Simulation summary

formula & symmetry & case & functional & result \\
\hline
cubic Au & Fm$\bar{3}$m, No. 225 & Se on Au's site at the coherent twin boundary on (111) & r2SCAN (VASP) & Bader charge of Se (on the site nearest the fault plane) -0.1 e; shortest Se-Au distance (on the site nearest the fault plane) 2.957 Å; displacement of Se off its site (on the site nearest the fault plane) 0.00 Å; Bader charge of Se (far from the fault) -0.1 e; shortest Se-Au distance (far from the fault) 2.945 Å; displacement of Se off its site (far from the fault) 0.00 Å \\
zinc-blende GaAs & - & pair made of a Mg dopant on a Ga site and a Se dopant on an As site, charge 0, atom: Se with 3 Ga at 2.52 to 2.53 Å and 1 Mg at 2.59 Å, part of the defect & DFT-r2SCAN & Bader charge of Se (ground state) -0.92 e \\